Within ωB97M-V//ωB97X-D3(BJ), gaseous Ta(NtBu)(NMe2) (name: (tert-butylimido)(dimethylamido)tantalum) is found to have a Ta 6s share of the orbital emptied by vertical ionization of 57 %, a Ta 5d share of the orbital emptied by vertical ionization of 33 %, a share of the orbital emptied by vertical ionization that lies outside the free atoms' occupied shells of 5 % and a root-mean-square radius of the orbital emptied by vertical ionization of 1.8 Å.